DFT-HSE06 run on VNi5 (space group C2/m) finished: calculated bandgap energy = 0.00 eV
DFT-HSE06 run on ordered Mg0.2Zn0.8Se (space group I-4m2, #119), on the lattice of MgZn4S5 finished: calculated bandgap energy = 3.27 eV